Computed values

Q: What does r²SCAN ΔSCF on r²SCAN+rVV10 geometries give for a surface Mo atom (bonded to 10 Mo, and to Si of the adsorbate; level with the adsorbate-free surface's top heavy atom; one of 4 alike) beside reacted SiBr4 (split into BrSi (on Mo) and 3 × Br (on Mo)) on bare (110)-oriented molybdenum surface (coverage 0.89 × 10¹⁴ cm⁻²) (remark: its lab check passed, but had no case like this; other products may be lower)?
A: The E_B(Mo 3d5/2) (E_F = 0, calibrated to one experimental line) is 227.57 eV, the ΔBE(Mo 3d5/2) vs. the substrate peak is -0.32 eV, the Mo 3d5/2 initial-state shift vs. the substrate line is -0.29 eV and the final-state contribution to the Mo 3d5/2 core-level shift relative to the substrate peak is -0.03 eV.